DFT results

Rh self-adatom on Rh(111) with 25 at.% Co in the outermost layer
functional: transition-state theory on r²SCAN+rVV10 with PBEsol's prefactor
remark: not checked against measurements; the added element's arrangement is assumed
Γ_hop per path in the easiest direction at 25 °C: 23000 s⁻¹
Γ_hop per path in the easiest direction at 100 °C: 940000 s⁻¹
Γ_hop per path in the easiest direction at 250 °C: 6.3e+07 s⁻¹
Γ_hop per path in the easiest direction at 400 °C: 6.6e+08 s⁻¹

amorphous InGaZnO₄, O atom (bonded to 2 Ga; to 1 In, 1 Ga and 1 Zn without the defect; 2.74 Å from the defect) at an O vacancy (charge +2; the missing O was bonded to 1 In and 2 Ga; nearest metals In at 2.1 Å, Ga at 2.6 Å, Ga at 2.7 Å, Ga at 2.8 Å and Zn at 3.0 Å)
functional: r2SCAN
remark: such values missed their lab check; a learned potential made the glass; includes a lasting rearrangement of the glass
¹⁷O quadrupole coupling constant (C_Q): -6.16 MHz
electric-field-gradient (EFG) asymmetry η: 0.31

gas-phase reaction Hf(MeCp)2(CH3)2 + cyclo[NHSiH2NHSiH2] → Hf(cyclo[NSiH2NHSiH2])(MeCp)2(CH3) + CH4, second reactant: a molecular model of a silazane ring of two Si; surface modeled: silicon nitride
functional: ωB97M-V//ωB97X-D3(BJ)
remark: not checked against measurements; a structure keeps a stray imaginary mode
ΔH_rxn at 298 K: -137.0 kJ mol⁻¹
Gibbs free energy of the products relative to the reactants at 100 °C and 1 bar: -121.4 kJ mol⁻¹
Gibbs free energy of the products relative to the reactants at 200 °C and 1 bar: -116.1 kJ mol⁻¹
Gibbs free energy of the products relative to the reactants at 300 °C and 1 bar: -110.4 kJ mol⁻¹
Gibbs free energy of the products relative to the reactants at 400 °C and 1 bar: -104.5 kJ mol⁻¹

gas-phase ion-pair formation e⁻ + SiF3(OEt) → SiF3⁻ + OEt⁺ (rearranged) + e⁻
functional: PBE0-D3(BJ)//ωB97X-D3(BJ)
remark: not checked against measurements
E_th (thermochemical, 0 K): 9.20 eV

Al₂Pt (#225), H trapped at a vacancy of Pt, H adjacent to 2 Al
functional: r2SCAN
shortest hydrogen-aluminum distance: 1.78 Å
off-center displacement of H from the vacancy at the nearest ideal Pt site: 1.11 Å

AlTi₂N (#194), Si substituting for Ti
functional: RPBE on r²SCAN geometries
remark: not checked against measurements
defect formation energy of dissolved Si, chemical potentials fixed by bulk Si and bulk Ti: 3.62 eV

bare β-Ga2O3(010), top Ga atom (originally bonded to 3 O) carrying 1 CH3COO (the surface has 1 H on its O atoms), 1.37 nm² cell
functional: r²SCAN+rVV10
remark: the surface is metastable, as it has a lower form
net Bader charge on the Ga atom: 1.96 e
combined Bader charge of the ligands: -0.66 e
outward relaxation of the Ga atom: 0.30 Å
shortest bond distance from the Ga atom to the surface: 1.76 Å
number of remaining Ga–surface bonds: 3

*W(CO)₅ → *W(CO)₄ + *CO on the Si-terminated (112) facet of tetragonal-phase WSi₂
functional: r²SCAN+rVV10//rev-vdW-DF2
remark: this method puts whole depositions too far uphill
ΔE_r (each adsorbed species calculated separately): -0.35 eV

SiH₃(NiPr₂) on H-precovered Ru(0001) at one monolayer, H in fcc hollows, non-dissociative adsorption, θ = 0.99 nm⁻²
functional: r²SCAN+rVV10
net charge of the adsorbed species by Bader partitioning: 0.03 e
work function shift upon adsorption: -0.02 eV

the gas-phase dissociative ionization e⁻ + AsH(iPr) → As(iPr)⁺ + H + 2 e⁻
functional: PBE0-D3(BJ)//ωB97X-D3(BJ)
remark: not checked against measurements
E_th (thermochemical, 0 K): 10.69 eV

the gas-phase insertion MoO2F2 + SiF2 → MoO2(SiF3)F
functional: ωB97X-D3(BJ)
length of the first reactant's molybdenum–fluorine bond undergoing reaction: 1.84 Å
first-reactant Mayer bond order for the Mo–F bond that undergoes reaction: 0.82
Mo Hirshfeld charge (first reactant): 1.10 e

Pca2_1 HfO₂ (001) slab in vacuum (6 cation layers), bulk polarization along c, both surfaces with 2 HF adsorbed apiece per 26 Å² cell, surface polarity assigned as cleaved
functional: r²SCAN on r²SCAN+rVV10 geometries
remark: not checked against measurements
bulk energy difference ΔE, parent phase minus monoclinic (P21/c) phase: 61.7 meV per cation

gas-phase reaction Ir(EtCp)(CO)2 → Ir(EtCp)(CO) + CO
functional: a collision-limit estimate on CCSD(T)//PBE0-D3(BJ)
remark: not checked against measurements; a ground state's spin is unsure
log10 k_∞ (s⁻¹), upper bound, 200 °C: -12.4
log10 k_∞ (s⁻¹), upper bound, 300 °C: -7.0
log10 k_∞ (s⁻¹), upper bound, 400 °C: -3.2

the gas-phase protolysis Rh(C2H4)2Cp + HCOOH → Rh(C2H4)2(HCOO) + CpH
functional: PW6B95-D3(BJ)//ωB97X-D3(BJ)
remark: the same calculation in ωB97M-V missed its lab check on activation energies; part of the path wasn't followed, so the barrier may be higher
enthalpy of activation at 298 K (singlet pathway, from separated reactants): 107.5 kJ mol⁻¹

the gas-phase dissociation HONO⁺ → N(OH)⁺ + O, parent molecule: nitrous acid
functional: ωB97M-V//ωB97X-D3(BJ)
remark: not checked against measurements
reaction energy for dissociation at 0 K: 4.41 eV

non-crystalline In–Ga–Zn oxide with [In]:[Ga]:[Zn] = 1:3:6, O atom (bonded to 1 Ga and 3 Zn; 3.93 Å from the defect) at interstitial H (charge -1; as H on metal; nearest metals Ga at 1.6 Å, Zn at 2.1 Å, In at 2.7 Å, Zn at 3.2 Å and Ga at 3.3 Å)
functional: r2SCAN
remark: such values missed their lab check; a learned potential made the glass; usually not the lowest form at this charge; includes a lasting rearrangement of the glass
¹⁷O quadrupole coupling constant (C_Q): -2.93 MHz
electric-field-gradient (EFG) asymmetry η: 0.77

gas-phase protolysis Ir(MeCp)(cod) + HCOOH → Ir(HCOO)(cod) + MeCpH, MeCpH: 1-methylcyclopentadiene, cod: 1,5-cyclooctadiene
functional: PW6B95-D3(BJ)//ωB97X-D3(BJ)
remark: the same calculation in ωB97M-V missed its lab check on activation energies; part of the path wasn't followed, so the barrier may be higher
enthalpy of activation at 298 K (singlet pathway, from separated reactants): 111.9 kJ mol⁻¹

single adatom of Cu on the W(110) substrate capped with one pseudomorphic Ta layer
functional: RPBE
remark: not checked against measurements; the added element's arrangement is assumed
E_d (hopping, easiest direction): 0.246 eV

wurtzite AlN, Ge substituting for N, total magnetic moment 1 μB for q = +4 and 2 μB for q = +3
functional: DD-r²SCAN + one-dimensional multiphonon theory with HSE06 coupling
remark: one charge is never the lowest (negative U); an unsure charge correction; from an extrapolated curve; the repulsion is overstated; depends on where the coupling is taken; such values missed their lab check badly, and real capture can be far faster
hole capture cross section by direct multiphonon emission at room temperature for the defect in charge state +3: 3.1e-22 cm²

4H-SiC (P63mc), P on C's site next to interstitial H, 4H polytype, charge 0, on the C site with 4 Si at 1.89 Å, atom: P with 4 Si at 2.14 to 2.23 Å, part of the defect
functional: r²SCAN ΔSCF
remark: such values missed their lab check, which had only other elements
P 2p XPS chemical shift vs. P on the Si site (q = +1): -3.75 eV
P 2p BE shift due to initial-state effects, relative to the P-on-Si defect at q = +1: -3.65 eV
final-state contribution to the P 2p core-level shift relative to P on the Si site in charge state +1: -0.10 eV

O_i defect in amorphous In-Ga-Zn oxide, cation ratio In:Ga:Zn = 2:3:1, site giving a peroxo group in the 0 state, bound through one O to two In at 2.10 and 2.13 Å and through the other to Ga at 1.91 Å and In at 2.33 Å
functional: HSE06
remark: a learned potential made the glass; not checked against measurements, and a related check on crystals missed; a single hole may be bound too weakly; one site in one model; a lower form of another sort isn't counted
effective U of the defect: -0.92 eV

Cu₂O(100) with 5.6×10¹⁴ cm⁻² bridging OH (copper native oxide model), reaction [C4H9S]* + MoCl5 → Cl* + [C4H9S]MoCl4 at a full inhibitor layer of butanethiol (bound by BuSH + OH* → C4H9S* + H2O; 5.6 per nm²), simulation cell cross-section 1.43 nm²
functional: r²SCAN+rVV10
remark: not checked against measurements; a higher saddle may lie on the way; a surface atom is drawn up, over an unknown barrier; from a constrained structure, not a true saddle; includes a rearrangement of the surface; the adsorbed precursor is ionized, so this holds only at about one per cell; the top may be a constrained point on the way into the layer
activation barrier from the adsorbed state: 2.39 eV

In_i in amorphous Al₃O₃N, q = +1, midgap Fermi level, mean over the most stable site in each supercell
functional: r²SCAN+rVV10 on r²SCAN geometries
remark: not checked against measurements; a learned potential made the glass
dissolution energy relative to bulk In: 1.52 eV
solution energy relative to a free indium atom: -1.13 eV

intermediate in the gas-phase ligand metathesis MoI₄ + AlH₃ → MoHI₃ + AlH₂I, triplet, with both the old and the new bonds, off the path
functional: r²SCAN-D4//ωB97X-D3(BJ)
remark: not checked against measurements
enthalpy minus the summed enthalpies of the isolated reactants, all at 298 K: -101.7 kJ mol⁻¹

non-crystalline In–Ga–Zn oxide with [In]:[Ga]:[Zn] = 5:1:6, In atom (neighbours O at 2.10, 2.11, 2.12, 2.14 and 2.18 Å; nearest metal Zn at 2.96 Å; 4.4 Å from the defect) at an O vacancy (charge +1; the missing O was bonded to 1 In and 3 Zn; nearest metals Zn at 1.8 Å, In at 2.0 Å, Zn at 2.5 Å, Zn at 2.8 Å and Zn at 3.7 Å)
functional: LAK on r²SCAN geometries
remark: not checked against measurements; a learned potential made the glass; it may ionize in a larger cell; the isotropic part lacks core polarization; this form is never the stable one in HSE06
¹¹⁵In Fermi contact hyperfine coupling: 41.2 MHz
smallest-magnitude eigenvalue of the In-115 hyperfine matrix: 39.9 MHz
second-strongest principal hyperfine coupling to the indium-115 nucleus: 40.3 MHz
¹¹⁵In HFCC (largest-magnitude principal component): 43.4 MHz

gaseous Nb(NtBu)Br3⁺, doublet, cation of: tribromo(tert-butylimido)niobium
functional: ωB97X-D3(BJ)
minimum Hirshfeld atomic spin population ρ_s(Br): 0.00
maximum Hirshfeld spin population on a single Br atom: 0.11

non-crystalline In–Ga–Zn oxide with [In]:[Ga]:[Zn] = 3:1:2, In atom (bonded to 5 O; 3.32 Å from the defect) at an O vacancy holding two H (charge 0; as two H on metals; the missing O was bonded to 2 In and 1 Ga; nearest metals In at 1.8 Å, Ga at 2.1 Å, In at 2.4 Å, Ga at 3.1 Å and Zn at 3.4 Å)
functional: r2SCAN
remark: not checked against measurements; a learned potential made the glass; includes a lasting rearrangement of the glass; with the core hole its sign may differ
initial-state indium 1s core-electron binding energy minus its mean value in the film without defects: 0.28 eV
initial-state indium 1s core-electron binding energy minus that of the same atom without the defect: -0.18 eV

the gas-phase protolysis MoH2Cp2 + HCl → MoH2CpCl + CpH
functional: ωB97X-D3(BJ)
interatomic distance R(Mo-Cl) of the newly created bond in the first product: 2.25 Å
Mayer bond index for the Mo-Cl bond formed in the first product: 0.99
Hirshfeld partial charge on the Mo atom of the first product: 0.41 e
distance between the newly bonded H and C atoms in the second product: 1.11 Å
Mayer bond order of the new H-C bond in the second product: 0.92

the gas-phase dissociative electron attachment e⁻ + SbOCl3 → SbOCl2 + Cl⁻
functional: ωB97M-V//ωB97X-D3(BJ)
remark: not checked against measurements
E_th (thermochemical, 0 K): -1.01 eV

Ge (Fd-3m), Sb on Ge's site at the coherent twin boundary on (111), charge 0, with its carrier, as in a heavily doped crystal, relative to its site in the bulk
functional: HSE06 on r²SCAN geometries (VASP)
remark: not checked against measurements; the cell has little or no gap
relative energy of the site with local hexagonal stacking at a distance of 1.2 Å from the middle of the fault: -0.053 eV
site energy at 2.1 Å from the fault center (cubic stacking): -0.035 eV

gas-phase dissociative attachment (e + (CF₃CO)₂O → CF₃CO⁻ + CF₃CO₂), parent molecule: trifluoroacetic anhydride
functional: PBE0-D3(BJ)//ωB97X-D3(BJ)
remark: not checked against measurements
E_th (thermochemical, 0 K): 2.34 eV

gas-phase dissociative electron attachment e⁻ + CrO2HEt → Cr(O)HEt⁻ + O
functional: PBE0-D3(BJ)//ωB97X-D3(BJ)
remark: not checked against measurements; the double hybrid and the other functionals disagree
E_th (thermochemical, 0 K): 3.12 eV